First-principles data

compound  symmetry  case  method  remark  result
tetragonal Zr$_5$Cu$_2$Al  I4/mmm  (100) surface, 6.4 Å film  r2SCAN  -  N(E) within ~0.2 eV of E$_F$ 1.035 states/eV per atom
hexagonal Sc$_2$Fe$_3$Al  P6$_3$/mmc  (10$\bar{1}$0) surface, 12.9 Å film  r2SCAN  -  N(E) within ~0.2 eV of E$_F$ 0.841 states/eV per atom; spin polarization around the Fermi energy -26.78 %; max. atomic spin moment m$_s$ 2.836 μB
orthorhombic NbPt$_2$  Immm  (100) surface, 7.0 Å film  LDA (VWN)  -  N(E) within ~0.2 eV of E$_F$ 0.862 states/eV per atom
hexagonal Pd$_2$Bi  P$\bar{6}$2m  (10$\bar{1}$0) surface, 20.0 Å film  HSEsol  -  N(E) within ~0.2 eV of E$_F$ 0.393 states/eV per atom
cubic MnAl  Pm$\bar{3}$m  (110) surface, 14.4 Å film  optB86b-vdW  -  N(E) within ~0.2 eV of E$_F$ 1.011 states/eV per atom; spin polarization around the Fermi energy -42.19 %; max. atomic spin moment m$_s$ 3.346 μB
monoclinic Sr$_4$RhAg$_2$  C2/m  -  HSE12  -  N(E) within ~0.2 eV of E$_F$ 0.480 states/eV per atom
tetragonal Ti$_3$Zn$_2$Ga  P4/mmm  (110) surface, 7.9 Å film  HSE06  -  N(E) within ~0.2 eV of E$_F$ 0.829 states/eV per atom
monoclinic Pt$_5$Ni$_4$  C2/m  (001) surface, 7.6 Å film  r2SCAN  -  N(E) within ~0.2 eV of E$_F$ 1.017 states/eV per atom; spin polarization around the Fermi energy -43.88 %; max. atomic spin moment m$_s$ 1.048 μB
hexagonal MoCr$_2$  P6$_3$/mmc  (10$\bar{1}$0) surface, 12.4 Å film  r2SCAN  -  N(E) within ~0.2 eV of E$_F$ 1.163 states/eV per atom
tetragonal Ni$_6$SbTe$_2$  I4mm  (100) surface, 3.8 Å film  BEEF-vdW  -  N(E) within ~0.2 eV of E$_F$ 1.298 states/eV per atom
orthorhombic Ti$_2$MoAl$_3$  Cmmm  -  r2SCAN  -  N(E) within ~0.2 eV of E$_F$ 0.673 states/eV per atom
Au$_2$Al  -  (110) slab, about 10 Å thick, with Hg for the outermost Au  PBEsol  doubtful  N(E) within ~0.2 eV of E$_F$ 0.267 states/eV per atom
tetragonal Hf$_2$VZn  P4/mmm  -  PBEsol  -  N(E) within ~0.2 eV of E$_F$ 1.364 states/eV per atom; ⟨v$_F$⟩ 2.635 10⁵ m/s
tetragonal LaZnSi  I4$_1$md  -  AM05  -  N(E) within ~0.2 eV of E$_F$ 0.732 states/eV per atom
Ti2Rh  I4/mmm  (110) surface, 6.4 Å film  HSE06  -  N(E) within ~0.2 eV of E$_F$ 0.885 states/eV per atom
rhombohedral W$_7$Ni$_6$  R$\bar{3}$m  (10$\bar{1}$1) surface, 4.1 Å film  PBEsol  -  N(E) within ~0.2 eV of E$_F$ 1.229 states/eV per atom